compound	case	theory	remark	Ec,int from the path's maximum slope, forward direction [MV/cm]	intrinsic coercive field from the maximum slope of the switching path, backward [MV/cm]
wurtzite AlN with Li on 12.5% of the cation sites and Ta on 12.5% of the cation sites	stress-free, one quasi-random Al36Li6Ta6N48 cell, uniform polarization reversal through the layered hexagonal structure	LDA	the same calculation in r2SCAN+rVV10 missed its lab check; real films switch at far lower fields	12.5	17.4
wurtzite Al0.67Sc0.33N with Zn on 8.33% of the cation sites and Si on 8.33% of the cation sites	stress-free, one quasi-random Al24Sc16Si4Zn4N48 cell, uniform polarization reversal through the layered hexagonal structure	PBEsol	the same calculation in r2SCAN+rVV10 missed its lab check; real films switch at far lower fields	10.6	10.3
wurtzite-structure GaN containing 12.5 at.% magnesium and 4.17 at.% tungsten relative to total cations	stress-free, one Ga₄₀Mg₆W₂N₄₈ SQS, homogeneous ferroelectric reversal along the path through the layered-hexagonal nonpolar reference	r²SCAN	the same calculation in r2SCAN+rVV10 missed its lab check; real films switch at far lower fields	31.2	31.8
polar orthorhombic (Pca21) Hf₀.₅Zr₀.₅O₂ with Ga on 12.5% of the cation sites and compensating vacancies on 3.12% of the O sites	uniform cation-plane-crossing switching path through Pbcm (oxygen crosses), (111) film, ε_biax = +2%, one quasirandom Hf₁₄Zr₁₄Ga₄O₆₂ cell	PBEsol	the same calculation in r2SCAN+rVV10 missed its lab check; the polar phase is strongly distorted; includes an atom's hop to another site; real films switch at far lower fields	13.1	10.9
polar orthorhombic (Pca21) Hf₀.₇₅Zr₀.₂₅O₂ with Gd on 12.5% of the cation sites and compensating vacancies on 3.12% of the O sites	zero stress, one Hf₂₁Zr₇Gd₄O₆₂ SQS supercell, coherent switching path through the t-phase	r²SCAN+rVV10	this method missed its lab check; real films switch at far lower fields	8.6	2.4
polar orthorhombic (Pca21) HfO2 with Sc on 12.5% of the cation sites and compensating vacancies on 3.12% of the O sites	(111) film at -2% biaxial strain, one quasi-random Hf28Sc4O62 cell, uniform polarization reversal through the tetragonal structure	LDA	the same calculation in r2SCAN+rVV10 missed its lab check; includes an atom's hop to another site; the tetragonal structure is distorted; real films switch at far lower fields	23.4	22.4
wurtzite ZnS alloyed with Mg at 41.7% of the cation sites	stress-free, one Zn₂₈Mg₂₀S₄₈ SQS, homogeneous ferroelectric reversal along the path through the layered-hexagonal nonpolar reference	PBEsol	the same calculation in r2SCAN+rVV10 missed its lab check; real films switch at far lower fields	26.9	27.0
polar Pca2₁ orthorhombic ZrO₂	(101) orientation, +2% biaxial strain, uniform P reversal, SA pathway (O across the cation planes) via Pbcm	r²SCAN+rVV10	this method missed its lab check; real films switch at far lower fields	15.8	15.8
wurtzite GaN with Mg on 8.33% of the cation sites and Ta on 4.17% of the cation sites	stress-free, one quasi-random Ga42Mg4Ta2N48 cell, uniform polarization reversal through the layered hexagonal structure	r²SCAN	the same calculation in r2SCAN+rVV10 missed its lab check; real films switch at far lower fields	34.1	34.9
polar orthorhombic (Pca21) ZrO2 with Y on 6.25% of the cation sites and Nb on 6.25% of the cation sites	(001) film at +2% biaxial strain, one quasi-random Zr28Y2Nb2O64 cell, uniform polarization reversal with oxygen crossing the cation planes, through Pbcm	r²SCAN+rVV10	this method missed its lab check; real films switch at far lower fields	13.4	13.3
polar orthorhombic (Pca21) Hf₀.₅Zr₀.₅O₂ with Lu on 6.25% of the cation sites and compensating vacancies on 1.56% of the O sites	(111) thin film, in-plane biaxial strain +2%, one Hf₁₅Zr₁₅Lu₂O₆₃ quasirandom supercell, homogeneous ferroelectric switching with the path passing through the tetragonal polymorph	PBEsol	the same calculation in r2SCAN+rVV10 missed its lab check; real films switch at far lower fields	7.4	7.2
polar orthorhombic (Pca21) HfO2 with Y on 3.12% of the cation sites and V on 3.12% of the cation sites	stress-free, one quasi-random Hf30YVO64 cell, uniform polarization reversal with oxygen crossing the cation planes, through Pbcm	r²SCAN+rVV10	this method missed its lab check; real films switch at far lower fields	16.7	15.9
titanium-doped Hf₀.₅Zr₀.₅O₂ in the polar Pca2_1 phase, Ti on 12.5% of cation sites	uniform cation-plane-crossing switching path through Pbcm (oxygen crosses), (111) film, ε_biax = 0%, one quasirandom Hf₁₄Zr₁₄Ti₄O₆₄ cell	LDA	the same calculation in r2SCAN+rVV10 missed its lab check; real films switch at far lower fields	14.5	15.4
Hf₀.₅Zr₀.₅O₂ in the polar orthorhombic phase (space group Pca2_1, No. 29) with uncompensated V_O on 3.12% of O sites	uniform cation-plane-crossing switching path through Pbcm (oxygen crosses), (001) film, ε_biax = -2%, one quasirandom Hf₁₆Zr₁₆O₆₂ cell	PBEsol	the same calculation in r2SCAN+rVV10 missed its lab check; real films switch at far lower fields	18.3	18.0
Hf₀.₅Zr₀.₅O₂ (orthorhombic, Pca21, polar) with 3.12% of the anions replaced by N and 3.12% by F	zero stress, one Hf₁₆Zr₁₆O₆₀N₂F₂ SQS supercell, coherent switching path through the t-phase	r²SCAN	the same calculation in r2SCAN+rVV10 missed its lab check; real films switch at far lower fields	13.9	14.7
Zr-doped wurtzite AlN with Zr on 6.25% of cation sites and charge-compensating vacancies on 2.08% of cation sites	(0001) thin film, in-plane biaxial strain -2%, one Al₄₄Zr₃N₄₈ quasirandom supercell, homogeneous ferroelectric switching along the path through the planar h-BN-like configuration	r²SCAN+rVV10	this method missed its lab check; real films switch at far lower fields	38.5	38.6